{"formula": "transition state for the gas-phase silylation reaction WO2Cl2 + SiHCl3 → WO2(SiCl3)Cl + HCl", "case": "on the singlet potential energy surface", "xc": "ωB97X-D3(BJ)", "interatomic distance R(W-Cl) of the cleaving bond [Å]": 2.56, "Mayer bond order of the breaking W–Cl bond": 0.52, "interatomic distance R(H-Si) of the cleaving bond [Å]": 1.94, "Mayer bond order of the breaking H–Si bond": 0.23, "incipient W–Si bond distance [Å]": 2.70, "MBO of the forming W–Si bond": 0.60}
{"formula": "protonolysis intermediate (W(NH2)3Cl3 + NH3 → W(NH2)4Cl2 + HCl, gas phase)", "case": "singlet spin state, no reacting bonds other than H–N (old) and W–N (new)", "xc": "ωB97X-D3(BJ)", "tungsten–chlorine distance for the bond that the reaction cleaves [Å]": 3.89, "Mayer bond order for the tungsten–chlorine bond that undergoes cleavage in the reaction": 0.09, "hydrogen–nitrogen distance for the bond that the reaction cleaves [Å]": 1.04, "Mayer bond order for the hydrogen–nitrogen bond that undergoes cleavage in the reaction": 0.87, "separation of the tungsten and nitrogen atoms between which the reaction forms a bond [Å]": 2.25, "MBO of the W–N bond that forms in the reaction": 0.57}
{"formula": "gas-phase adduct of W(OH)3Cl3 with H2O preceding protonolysis to W(OH)4Cl2 and HCl", "case": "singlet state", "xc": "ωB97X-D3(BJ)", "tungsten–chlorine distance for the bond that the reaction cleaves [Å]": 2.42, "Mayer bond order for the tungsten–chlorine bond that undergoes cleavage in the reaction": 0.80, "hydrogen–oxygen distance for the bond that the reaction cleaves [Å]": 0.98, "Mayer bond order for the hydrogen–oxygen bond that undergoes cleavage in the reaction": 0.95, "separation of the tungsten and oxygen atoms between which the reaction forms a bond [Å]": 3.88, "MBO of the W–O bond that forms in the reaction": 0.02}
{"formula": "gas-phase WO(CH3)Cl3···Al(CH3)3 adduct formed prior to ligand exchange to WO(CH3)2Cl2 and Al(CH3)2Cl", "case": "singlet state", "xc": "ωB97X-V", "tungsten–chlorine distance for the bond that the reaction cleaves [Å]": 2.27, "Mayer bond order for the tungsten–chlorine bond that undergoes cleavage in the reaction": 1.16, "aluminum–carbon distance for the bond that the reaction cleaves [Å]": 1.97, "Mayer bond order for the aluminum–carbon bond that undergoes cleavage in the reaction": 1.02, "separation of the tungsten and carbon atoms between which the reaction forms a bond [Å]": 3.92, "MBO of the W–C bond that forms in the reaction": 0.03}
{"formula": "the reactant complex of the gas-phase abstraction WOCl4 + GeH3 → WOCl3 + GeH3Cl", "case": "doublet", "xc": "ωB97X-D3(BJ)", "tungsten–chlorine distance for the bond that the reaction cleaves [Å]": 2.30, "Mayer bond order for the tungsten–chlorine bond that undergoes cleavage in the reaction": 1.08, "separation of the germanium and chlorine atoms between which the reaction forms a bond [Å]": 3.32, "MBO of the Ge–Cl bond that forms in the reaction": 0.00}
{"formula": "vapor-phase conversion of WO2Cl2 and Ga(CH3)3 into WO2(CH3)Cl and Ga(CH3)2Cl by exchange of ligands", "xc": "ωB97X-D3(BJ)", "W–Cl interatomic distance for the bond that reacts in the first reactant [Å]": 2.25, "W-Cl Mayer BO (reacting bond, reactant 1)": 1.09, "Hirshfeld charge q_W in reactant 1 [e]": 0.78, "reacting Ga-C bond distance in reactant 2 [Å]": 1.97, "Ga–C Mayer bond order in the second reactant (reacting bond)": 1.03, "net atomic charge of Ga in the second reactant from Hirshfeld analysis [e]": 0.52}